When an O atom (bonded to 1 In, 1 Ga and 2 Zn; 3.83 Å from the defect) at interstitial H (charge -1; as a hydroxyl; nearest metals In at 2.6 Å, Zn at 2.6 Å, Ga at 3.0 Å, Ga at 3.0 Å and Ga at 3.1 Å) in reduced-density amorphous InGaZnO4 (ρ = 5.24 g cm⁻³) is calculated with LAK on r²SCAN geometries (remark: such values missed their lab check; a learned potential made the glass; metals trap two of the electrons, and in HSE06 such forms are almost never as stable as charge +1), the C_Q(¹⁷O) is 1.50 MHz.